DFT results

compound	symmetry	case	functional	remark	result	lab value
Sr2SnO2S2	C2/m	-	DFT (PBEsol)	-	calculated direct band gap 2.474 eV	-
TiV2Si6(001) surface	C222	12.8 Å slab	DFT (PBEsol)	-	vacuum work function 4.3 eV	-
InBi	P4/nmm	-	HSEsol	-	DOS within ~0.4 eV of EF 0.240 states/eV per atom	-
LiMgWPd9	I4/mmm	-	rVV10	-	calculated VBM–CBM gap 0.0 eV	-
VSnS2Se2	P-3m1	gallium substitutional on vanadium (Ga_{V}), site fraction 1/4	DFT-LDA	doubtful	energy of substitution 1.2 eV	-
L12 TaCo₃	-	Na substituting for Co, sublattice concentration 1/24	MS-B86bl	doubtful: the cells may be in different spin or electronic states, so their differences needn't come from the stated change	DOS within ~0.4 eV of EF 0.707 states/eV per atom	-
Fe7Co	Fmmm	platinum substitutional on cobalt (Pt_{Co}), site fraction 1/4	DFT (PBEsol)	doubtful	DOS within ~0.4 eV of EF 1.431 states/eV per atom; near-EF spin polarization 4.03 %; total magnetic moment per cell 6.183 μ_B; highest spin moment of any atom 1.369 μ_B	-
Mg2SiO4	P-3m1	platinum substitutional on magnesium (Pt_{Mg}) (site 2 of 2), site fraction 1/12	DFT (PBEsol)	doubtful	calculated maximum gap around the Fermi energy 1.326 eV	undoped Mg2SiO4 (forsterite, Pnma): band gap = 8.7 eV (300 K, normal-incidence specular reflectance)
Ag2Al(100) surface	C2/c	7.1 Å slab	DFT (PBEsol)	-	surface energy σ 1.2 J m⁻²	-
Ti4VGe3	C2/c	manganese substitutional on vanadium (Mn_{V}), site fraction 1/4	r2SCAN meta-GGA	-	DOS within ~0.4 eV of EF 0.757 states/eV per atom	-
Ti7CuAl6	P2/m	Mo substituting for Ti (site 2 of 4), 1 in 14	r2SCAN meta-GGA	-	energy of substitution 0.3 eV	-
BaPdCu5P2	P4/mmm	-	r2SCAN-L	-	DOS within ~0.4 eV of EF 0.339 states/eV per atom	-
Pd3Cu7(100) surface	C2/m	19.3 Å slab	HISS	doubtful: it includes the strain energy of another functional's geometry	surface energy σ 1.5 J m⁻²	-
CuAg3Zn2Si2S8	P1	-	r2SCAN meta-GGA	-	directional harmonic mean hole mass ⟨1/mh*⟩⁻¹ 0.905 m_e; Cu2ZnSiS4–Ag2ZnSiS4 mixing energy (Pmn21 endmembers as reference) 10.64 meV per atom	-
Ba4ZnAl	P4/mmm	-	optB88-vdW	-	DOS within ~0.4 eV of EF 0.970 states/eV per atom	-
RuPt(110) surface	P4/mmm	7.6 Å slab	vdW-DF3-opt1	-	DOS within ~0.2 eV of EF 1.566 states/eV per atom	-
Fe2RuSn3	Imma	-	PET-OMat-S (machine-learned potential)	-	transverse sound velocity vt of the polycrystalline aggregate 2.473 km s⁻¹; θD from elastic constants 309.1 K	-
Sr2Ir3CuGe4	C222	silicon substitutional on germanium (Si_{Ge}) (site 1 of 3), site fraction 1/12	vdW-DF-cx	doubtful: it includes the strain energy of another functional's geometry	energy of substitution -0.6 eV	-
TiRhCoZn	F-43m	neutral rhodium-on-cobalt antisite defect (Rh_{Co}), 32-site supercell, all Δμ = 0 relative to the elemental phases	DFT (PBEsol)	-	formation enthalpy -0.8 eV	-
MnFeBr4	R-3m	sulfur substitutional on bromine (S_{Br}) (next to 3 Mn), site fraction 1/16	rVV10	-	energy of substitution 1.0 eV	-
CsLiCdTe2(100) surface	I-4m2	9.2 Å slab	r2SCAN meta-GGA	-	E_vac − E_CBM 2.8 eV	-
BaGa4O7	Pmn2_1	germanium substitutional on gallium (Ge_{Ga}) (site 2 of 2), site fraction 1/16	r2SCAN meta-GGA	-	cell parameter a 13.16 Å; b 5.263 Å; c 5.005 Å; mean dopant–neighbour distance over the 4 closest atoms 1.783 Å; relative change in volume per atom 1.298 %	-
SrPtIn	P31m	lead substitutional on indium (Pb_{In}), site fraction 1/9	HSE06 hybrid DFT	-	energy of substitution 0.2 eV	-
InAl4N5(100) surface	I-4	10.6 Å slab	r2SCAN meta-GGA	-	E_vac − E_CBM 4.9 eV	-